Simulation summary

Compound & Symmetry & Case & Method & Remark & Valence band maximum below the vacuum level [eV] & lab value \\
\hline
GaIn3SeS3 & - & freestanding sheet & DFT-PBEsol & doubtful & 6.31 & - \\
TiNiSi & F-43m & (110) surface, 7.9 Å film & DFT-PBEsol & - & 4.15 & - \\
Sn3PbO4 & Amm2 & freestanding sheet, 2 monolayers & HSEsol & doubtful & 5.53 & - \\
MoW2S6 & Cm & freestanding sheet, thickness 1 layer & rev-vdW-DF2 & - & 5.96 & - \\
HfZrO4 & Pmmn & (100) surface, 3.6 Å film & DFT-PBE & - & 6.21 & - \\
corundum-type indium(III) oxide(0001) surface & - & 12.1 Å thick & HSE06@PBE & - & 7.53 & In2O3 (Ia-3): ionisation energy = 8.15 eV \\
GeSb2Te4 (GST124) & - & freestanding sheet & HSE06@PBE & - & 5.05 & - \\
BP (boron phosphide) & P63/mmc & freestanding sheet, 4 monolayers & rVV10 & - & 5.23 & - \\
InGaSe2 & - & neutral In-on-Ga antisite in a sheet, 32-atom cell & DFT-PBE & - & 5.90 & - \\
HgNa2O2(110) surface & I4/mmm & 7.4 Å thick & DFT-PBE & - & 4.82 & - \\
vacancy-ordered double perovskite cesium hexachloroplumbate(IV) & Fm-3m & (111) facet, 12.5 Å thick & DFT-PBE & - & 6.97 & - \\
Gd2O3 (gadolinia) & - & (0001)-oriented slab, ~12 Å thick & DFT-PBEsol & - & 5.82 & - \\
tetragonal zirconium dioxide(100) surface & - & 7.2 Å thick & DFT-r2SCAN & doubtful: the cells may differ in a second way, such as a distortion that only some of them made, so their differences needn't come from the stated change & 6.18 & - \\
Bi3SbSeTe5(010) surface & Cm & 8.6 Å thick & LAK & - & 4.64 & - \\
NaKH2(110) surface & P4/mmm & 15.4 Å thick & rSCAN & - & 3.93 & - \\
Pb2OFCl(110) surface & Cmme & 8.0 Å thick & DFT-HSE06 & - & 6.22 & - \\
In3As2Sb(100) surface & I-4m2 & 4.4 Å thick & PW91 & - & 4.79 & - \\
Mg2CdO3 & Immm & (010) surface, 9.0 Å film & DFT-PBE & - & 5.02 & - \\
GaIn2P2As(010) surface & Imm2 & 12.2 Å thick & HSE06@PBE & - & 5.33 & - \\
Al5P4As(100) surface & I-4 & 13.1 Å thick & HSE06@PBE & - & 5.50 & - \\
BaLiTeF & P4/nmm & (100) surface, 6.7 Å film & DFT-PBEsol & - & 3.89 & - \\
cassiterite (stannic oxide) & - & (100) facet, 4.8 Å thick & DFT (LDA) & - & 8.42 & SnO2 (P42/mnm): ionisation energy = 7.9 eV (valence band maximum relative to vacuum) \\
GaAl3O6 & R-3 & (11-20) surface, 9.7 Å film & DFT-PBE & - & 7.35 & - \\
ScAlCTe & R3m & (11-20) surface, 15.2 Å film & HSE03 & - & 4.79 & - \\
rutile magnesium fluoride(110) surface & P42/mnm & 13.1 Å thick & DFT-PBEsol & - & 8.94 & - \\
ZrHf3S4Se4 & P3m1 & freestanding sheet, 2 monolayers & HSE06@PBE & doubtful & 6.16 & - \\
1T-platinum diselenide & - & freestanding sheet, 2 monolayers & PBE+D3(BJ) & - & 4.79 & - \\
ZnHgCdTe3(11-20) surface & P3m1 & 9.0 Å thick & HSEsol & - & 5.66 & - \\
In2TeSe & - & freestanding sheet & DFT-PBEsol & doubtful & 5.71 & - \\
rhombohedral Bi2Se3 & R-3m & sheet, 1 layer & PBEsol+D3(BJ) & - & 5.95 & - \\
ZnMgO2(11-20) surface & R-3m & 4.5 Å thick & PBE+D3 & - & 4.49 & - \\
Ga2TeS & - & freestanding sheet & DFT-r2SCAN & doubtful & 5.63 & - \\